formula; symmetry; experimental value; functional; result
ScKF4; C2/m; -; hybrid DFT (HSE06); "calculated smallest direct gap 8.72 eV; calculated E_gap with SO coupling 8.72 eV"
GaSiO3; P-31m; -; GW (G0W0 from r2SCAN); "calculated smallest direct gap 6.63 eV; Z_VBM 0.82; renormalisation factor Z at the conduction-band minimum 0.84; calculated E_gap with SO coupling 6.63 eV; calculated direct band gap with SOC 6.63 eV"
Y2MgS4; Pnma; Y2MgS4 (monoclinic): band gap 2.38 eV; hybrid DFT (HSE06); "calculated smallest direct gap 3.51 eV; calculated E_gap with SO coupling 3.49 eV"
Sr3Al3NbSi2O14; P321; -; hybrid DFT (HSE06); "calculated smallest direct gap 5.68 eV; calculated E_gap with SO coupling 5.64 eV"
PuPtZnO6; P-31c; -; hybrid DFT (HSE06); calculated smallest direct gap 2.26 eV
K3MnCl6; P21/c; -; hybrid DFT (HSE06); calculated smallest direct gap 1.86 eV
BaSn5Te6; C2/m; -; hybrid DFT (HSE06); "calculated smallest direct gap 0.75 eV; calculated E_gap with SO coupling 0.61 eV; calculated direct band gap with SOC 0.61 eV"
NaHgBrF2; P21/m; -; hybrid DFT (HSE06); "calculated smallest direct gap 3.61 eV; calculated E_gap with SO coupling 3.44 eV; calculated direct band gap with SOC 3.47 eV"
HfU3Cs2O12; R-3m; -; hybrid DFT (HSE06); "calculated smallest direct gap 3.72 eV; calculated E_gap with SO coupling 3.17 eV; calculated direct band gap with SOC 3.22 eV"
GaPbCl3; C2/m; -; hybrid DFT (HSE06); "calculated smallest direct gap 3.77 eV; calculated E_gap with SO coupling 3.12 eV; calculated direct band gap with SOC 3.24 eV"
AlPS4; C2/m; -; hybrid DFT (HSE06); "calculated smallest direct gap 3.18 eV; calculated E_gap with SO coupling 2.99 eV"
C12H13CdI2N5; P-1; -; r2SCAN+rVV10; "calculated smallest direct gap 2.69 eV; calculated E_gap with SO coupling 2.50 eV"
ZrSrCl6; R-3; -; hybrid DFT (HSE06); "calculated smallest direct gap 5.01 eV; calculated E_gap with SO coupling 4.92 eV"
PaMnSeS2; P2_1/m; -; hybrid DFT (HSE06); calculated smallest direct gap 1.12 eV
Ir4BaS8; C2/m; -; hybrid DFT (HSE06); "calculated smallest direct gap 1.78 eV; calculated E_gap with SO coupling 1.61 eV; calculated direct band gap with SOC 1.69 eV"
AlCa3Na3P4; P6_3mc; -; hybrid DFT (HSE06); "calculated smallest direct gap 1.91 eV; calculated E_gap with SO coupling 1.91 eV"
Gd2NBr3; P-1; -; r2SCAN+rVV10; calculated smallest direct gap 3.30 eV
C18H21O6P; P1; -; hybrid DFT (HSE06); "calculated smallest direct gap 5.01 eV; calculated E_gap with SO coupling 4.99 eV"
Pb4SnTeS4; R3m; -; hybrid DFT (HSE06); "calculated smallest direct gap 0.65 eV; calculated E_gap with SO coupling 0.20 eV; calculated direct band gap with SOC 0.22 eV"
TcInBa2O6; Fm-3m; -; hybrid DFT (HSE06); calculated smallest direct gap 1.50 eV
MnP2S6; R3; -; r2SCAN+rVV10; calculated smallest direct gap 0.92 eV
TcNpCaO6; P-31c; -; DFT (r2SCAN); "calculated smallest direct gap 1.22 eV; calculated E_gap with SO coupling 0.98 eV"
MgTi2S4; C2; -; hybrid DFT (HSE06); calculated smallest direct gap 0.54 eV
Cd4AsTe2I; I-42m; -; hybrid DFT (HSE06); "calculated smallest direct gap 1.51 eV; calculated E_gap with SO coupling 1.27 eV; calculated direct band gap with SOC 1.27 eV"